NaP<sub>5</sub> (space group Pnma, No. 62) by DFT (r2SCAN) => shear modulus G 22.2 GPa, Young's modulus 56.4 GPa, ν 0.27, mass per unit volume 2.33 g/cm³, bulk modulus under hydrostatic loading 37.9 GPa, universal elastic anisotropy index 2.3
La<sub>4</sub>SnSb<sub>2</sub>Te (space group I-4m2, No. 119) by hybrid DFT (HSE06) => calculated band-gap energy 0.00 eV
AgZn2InTe4 (space group I-42m) by r²SCAN+rVV10 => avg. Bader vol. (Ag) 25.0 Å3, avg. Bader vol. (Zn) 17.2 Å3, avg. Bader vol. (In) 24.2 Å3, avg. Bader vol. (Te) 40.4 Å3
Ni<sub>12</sub>GaSi<sub>3</sub> (space group P4/mmm, No. 123) by DFT (r2SCAN) => shear modulus G 114 GPa, Young's modulus 294 GPa, ν 0.29, mass per unit volume 8.43 g/cm³, bulk modulus under hydrostatic loading 230 GPa, universal elastic anisotropy index 0.33